First-principles data

HfO<sub>2</sub>:(Al,H) in the polar Pca2₁ phase, 6.25% cation-site Al and 3.12% anion-site H, fully relaxed (zero stress), one Hf<sub>30</sub>Al<sub>2</sub>O<sub>62</sub>H<sub>2</sub> SQS realization, single ferroelectric domain, Voigt axes 1 ∥ long lattice vector and 3 ∥ P counted from fluorite; DFT (PBEsol) (remark: not checked against measurements); stiffness tensor element c<sub>11</sub>: 355 GPa; stiffness tensor element c<sub>22</sub>: 377 GPa; stiffness tensor element c<sub>33</sub>: 366 GPa; stiffness tensor element c<sub>23</sub>: 126 GPa; stiffness tensor element c<sub>13</sub>: 109 GPa; stiffness tensor element c<sub>12</sub>: 139 GPa
wurtzite GaN with Sr on 8.33% of the cation sites and Sn on 8.33% of the cation sites, stress-free, one quasi-random Ga40Sr4Sn4N48 cell, single domain; DFT (LDA) (remark: not checked against measurements); stiffness tensor element c<sub>11</sub>: 296 GPa; stiffness tensor element c<sub>12</sub>: 126 GPa; stiffness tensor element c<sub>13</sub>: 103 GPa; stiffness tensor element c<sub>33</sub>: 318 GPa; stiffness tensor element c<sub>44</sub>: 77 GPa
polar orthorhombic (Pca21) Hf0.75Zr0.25O2 with Y on 12.5% of the cation sites and compensating vacancies on 3.12% of the O sites, stress-free, one quasi-random Hf21Zr7Y4O62 cell, single domain, axis 1 the long one and 3 along the polarization as counted from fluorite; DFT (PBEsol) (remark: not checked against measurements); stiffness tensor element c<sub>11</sub>: 328 GPa; stiffness tensor element c<sub>22</sub>: 369 GPa; stiffness tensor element c<sub>33</sub>: 373 GPa; stiffness tensor element c<sub>23</sub>: 130 GPa; stiffness tensor element c<sub>13</sub>: 114 GPa; stiffness tensor element c<sub>12</sub>: 142 GPa
Pca2₁ Hf<sub>0.5</sub>Zr<sub>0.5</sub>O<sub>2</sub> with Mg on 6.25% and Nb on 12.5% of the cation sites, fully relaxed (zero stress), one Hf<sub>13</sub>Zr<sub>13</sub>Nb<sub>4</sub>Mg<sub>2</sub>O<sub>64</sub> SQS realization, single ferroelectric domain, Voigt axes 1 ∥ long lattice vector and 3 ∥ P counted from fluorite; DFT (LDA) (remark: not checked against measurements); stiffness tensor element c<sub>11</sub>: 385 GPa; stiffness tensor element c<sub>22</sub>: 385 GPa; stiffness tensor element c<sub>33</sub>: 374 GPa; stiffness tensor element c<sub>23</sub>: 129 GPa; stiffness tensor element c<sub>13</sub>: 116 GPa; stiffness tensor element c<sub>12</sub>: 154 GPa
anion-substituted WZ GaN ([P] = 8.33% of anions), relaxed lattice, Ga<sub>48</sub>P<sub>4</sub>N<sub>44</sub> simulation cell, single ferroelectric domain; DFT (LDA) (remark: not checked against measurements); stiffness tensor element c<sub>11</sub>: 334 GPa; stiffness tensor element c<sub>12</sub>: 127 GPa; stiffness tensor element c<sub>13</sub>: 93 GPa; stiffness tensor element c<sub>33</sub>: 378 GPa; stiffness tensor element c<sub>44</sub>: 88 GPa
polar orthorhombic (Pca21) HfO2 with Mg on 6.25% of the cation sites and compensating vacancies on 3.12% of the O sites, (111) film at -2% biaxial strain, one quasi-random Hf30Mg2O62 cell, single domain, axis 1 the long one and 3 along the polarization as counted from fluorite; r2SCAN+rVV10 (remark: not checked against measurements); stiffness tensor element c<sub>11</sub>: 414 GPa; stiffness tensor element c<sub>22</sub>: 412 GPa; stiffness tensor element c<sub>33</sub>: 416 GPa; stiffness tensor element c<sub>23</sub>: 145 GPa; stiffness tensor element c<sub>13</sub>: 134 GPa; stiffness tensor element c<sub>12</sub>: 172 GPa
polar orthorhombic (Pca21) Hf0.5Zr0.5O2 with Zn on 3.12% of the cation sites and W on 3.12% of the cation sites, stress-free, one quasi-random Hf15Zr15ZnWO64 cell, single domain, axis 1 the long one and 3 along the polarization as counted from fluorite; DFT (r2SCAN) (remark: not checked against measurements); stiffness tensor element c<sub>11</sub>: 320 GPa; stiffness tensor element c<sub>22</sub>: 384 GPa; stiffness tensor element c<sub>33</sub>: 378 GPa; stiffness tensor element c<sub>23</sub>: 123 GPa; stiffness tensor element c<sub>13</sub>: 90 GPa; stiffness tensor element c<sub>12</sub>: 122 GPa
Hf<sub>0.75</sub>Zr<sub>0.25</sub>O<sub>2</sub>:Sc (Pca2₁, 12.5% cation-site substitution, 3.12% of O sites vacant for charge balance), fully relaxed (zero stress), one Hf<sub>21</sub>Zr<sub>7</sub>Sc<sub>4</sub>O<sub>62</sub> SQS realization, single ferroelectric domain, Voigt axes 1 ∥ long lattice vector and 3 ∥ P counted from fluorite; DFT (r2SCAN) (remark: not checked against measurements); stiffness tensor element c<sub>11</sub>: 336 GPa; stiffness tensor element c<sub>22</sub>: 396 GPa; stiffness tensor element c<sub>33</sub>: 408 GPa; stiffness tensor element c<sub>23</sub>: 131 GPa; stiffness tensor element c<sub>13</sub>: 104 GPa; stiffness tensor element c<sub>12</sub>: 134 GPa
Hf<sub>0.75</sub>Zr<sub>0.25</sub>O<sub>2</sub>:Ca (Pca2₁, 3.12% cation-site substitution, 1.56% of O sites vacant for charge balance), fully relaxed (zero stress), one Hf<sub>23</sub>Zr<sub>8</sub>CaO<sub>63</sub> SQS realization, single ferroelectric domain, Voigt axes 1 ∥ long lattice vector and 3 ∥ P counted from fluorite; DFT (PBEsol) (remark: not checked against measurements); stiffness tensor element c<sub>11</sub>: 370 GPa; stiffness tensor element c<sub>22</sub>: 377 GPa; stiffness tensor element c<sub>33</sub>: 374 GPa; stiffness tensor element c<sub>23</sub>: 127 GPa; stiffness tensor element c<sub>13</sub>: 118 GPa; stiffness tensor element c<sub>12</sub>: 148 GPa
ZrO<sub>2</sub>:(V,N) in the polar Pca2₁ phase, 6.25% cation-site V and 3.12% anion-site N, fully relaxed (zero stress), one Zr<sub>30</sub>V<sub>2</sub>O<sub>62</sub>N<sub>2</sub> SQS realization, single ferroelectric domain, Voigt axes 1 ∥ long lattice vector and 3 ∥ P counted from fluorite; r2SCAN+rVV10 (remark: not checked against measurements); stiffness tensor element c<sub>11</sub>: 313 GPa; stiffness tensor element c<sub>22</sub>: 366 GPa; stiffness tensor element c<sub>33</sub>: 366 GPa; stiffness tensor element c<sub>23</sub>: 121 GPa; stiffness tensor element c<sub>13</sub>: 93 GPa; stiffness tensor element c<sub>12</sub>: 119 GPa
polar orthorhombic (Pca21) ZrO2 with Y on 6.25% of the cation sites and W on 3.12% of the cation sites, stress-free, one quasi-random Zr29Y2WO64 cell, single domain, axis 1 the long one and 3 along the polarization as counted from fluorite; r2SCAN+rVV10 (remark: not checked against measurements); stiffness tensor element c<sub>11</sub>: 353 GPa; stiffness tensor element c<sub>22</sub>: 373 GPa; stiffness tensor element c<sub>33</sub>: 362 GPa; stiffness tensor element c<sub>23</sub>: 121 GPa; stiffness tensor element c<sub>13</sub>: 104 GPa; stiffness tensor element c<sub>12</sub>: 137 GPa
Pca2₁ Hf<sub>0.5</sub>Zr<sub>0.5</sub>O<sub>2</sub> with Sc on 9.38% and P on 9.38% of the cation sites, fully relaxed (zero stress), one Hf<sub>13</sub>Zr<sub>13</sub>Sc<sub>3</sub>P<sub>3</sub>O<sub>64</sub> SQS realization, single ferroelectric domain, Voigt axes 1 ∥ long lattice vector and 3 ∥ P counted from fluorite; DFT (PBEsol) (remark: not checked against measurements); stiffness tensor element c<sub>11</sub>: 272 GPa; stiffness tensor element c<sub>22</sub>: 309 GPa; stiffness tensor element c<sub>33</sub>: 324 GPa; stiffness tensor element c<sub>23</sub>: 139 GPa; stiffness tensor element c<sub>13</sub>: 99 GPa; stiffness tensor element c<sub>12</sub>: 109 GPa